Calculated properties

EAM (force field) gives W5Ta2Mo2 [Immm] a bulk modulus B0 of 264 GPa.
DFT-PBEsol gives the (100) surface of LaRhPdSbAs [P4/nmm] (4.5 Å film) a γ_surf of 1.01 J m⁻².
DFT-HSE06 gives tetragonal Ca2 Li1 Na1 Sn2 Tl2 [P4̄m2, no. 115] a NaCaTlSn–LiCaTlSn mixing energy (F4̄3m endmembers as reference) of 0.654 meV per atom.
DFT-r2SCAN predicts that hexagonal O1 Sc3 (112̄0) [P6₃22, no. 182] (d_slab = 5.6 Å) has an average nearest-neighbor distance of 2.133 Å, a z_max − z_min of the slab's atomic positions of 4.421 Å and a minimum atomic pair distance r_min of 2.043 Å.
PET-OMAD-S (machine-learned potential) gives hexagonal Au1 In1 Zr1 [P6₃mc, no. 186] an enthalpy of formation of -0.49 eV atom⁻¹.
DFT-PBEsol gives ruthenium replacing aluminum in rhombohedral Al6 Ge5 [R3̄c, no. 167] (1 out of 24) a ΔE_sub of 0.73 eV.
DFT-r2SCAN predicts that selenium replacing ruthenium in cubic ruthenium dioxide [Pa3̄, no. 205] (Se doping level: 6.25%) has a unit-cell parameter a of 4.850 Å, an average bond length at the dopant site (6 nearest neighbors) of 2.052 Å and a relative change in mean atomic volume of 0.762 %.
DFT-r2SCAN predicts that tetragonal Ge3 N4 O3 Y2 (100) [P4̄2₁m, no. 113] (d_slab = 7.8 Å) has a γ_surf of 2.07 J m⁻².
BLYP predicts that rhodium replacing titanium (8-fold site) in hexagonal Sn3 Ti5 [P6₃/mcm, no. 193] (1 out of 20) has a N(E) within ~0.4 eV of EF of 1.001 states/eV per atom.
DFT-HSE06 gives a neutral copper vacancy defect (next to 1 Ag, 3 Au, 2 Cu and 4 Sn) in monoclinic Ag1 Au3 Cu2 Sn2 [Pm, no. 6] (32-site supercell) a N(E) within ~0.4 eV of EF of 0.274 states/eV per atom.
DFT-PBEsol predicts that iron replacing arsenic in tetragonal cadmium diarsenide [I4₁22, no. 98] (1 out of 16) has a net magnetic moment of the simulation cell (spin only) of 3 μB and a largest atomic spin magnetic moment of 2.530 μB.
DFT-r2SCAN gives a neutral copper self-interstitial in monoclinic Ba1 Cu1 Sb1 Sn1 [P2₁/m, no. 11] (32-site supercell) a maximum atomic displacement in the host lattice of 0.374 Å.
DFT-HSE06 gives a free-standing 2D crystal of Hf3 Se10 Ti1 Zr1 a conduction band minimum below the vacuum level of 5.06 eV.
TM gives nitrogen replacing oxygen (site 3 of 3) in orthorhombic In1 Li1 Mg1 O3 [Imm2, no. 44] (1 out of 15) (remark: doubtful) a calculated maximum gap around the Fermi energy of 1.249 eV.
rVV10 gives a free-standing 2D crystal of trigonal lead iodide [P3m1, no. 156] (3-layer-thick film) a conduction band minimum below the vacuum level of 4.12 eV.
r2SCAN+rVV10+SOC gives a neutral Al-on-La antisite in La2Cu3ZnAl4 [P-4m2] (30-atom cell) a N(E) within ~0.4 eV of EF of 0.449 states/eV per atom.
DFT-r2SCAN gives S substituting for O (4-fold site) in Ti3O4 [I4/mmm] (1 in 20) a N(E) within ~0.4 eV of EF of 0.400 states/eV per atom.
HSE12s predicts that tetragonal yttrium niobate (101) [I4₁/a, no. 88] (d_slab = 4.7 Å) has a conduction band minimum below the vacuum level of 1.43 eV.
r2SCAN+SOC gives tetragonal Au1 Li2 Sn2 [I4₁/amd, no. 141] (remark: doubtful: it includes the strain energy of another functional's geometry) an enthalpy of formation of -0.48 eV atom⁻¹.
DFT (LDA) gives Sn2TiTe2Se4 [C2/m] (remark: doubtful: it includes the strain energy of another functional's geometry) a Sn₂TiSe₆–Sn₂TiTe₆ mixing energy (P3̄1m endmembers as reference) of 3.714 meV per atom.
WC gives monoclinic Bi1 Li1 Sr1 Te3 [P2₁/m, no. 11] a harmonic average of the effective mass of holes over crystal directions of 0.647 m_0.
vdW-DF-C09 predicts that YPt2Cu2 [I4/mmm] has a N(E) within ~0.4 eV of EF of 0.348 states/eV per atom.
DFT-HSE06 gives orthorhombic Cu1 Fe1 Pd3 (001) [Cmcm, no. 63] (d_slab = 5.8 Å) a calculated band gap of 0.00 eV.
DFT (LDA) gives tetragonal Al1 Ga1 In4 Zr6 [I4/mmm, no. 139] (remark: doubtful: it includes the strain energy of another functional's geometry) a Zr₃In₂Al–Zr₃In₂Ga mixing energy (P4/mmm endmembers as reference) of 2.917 meV per atom.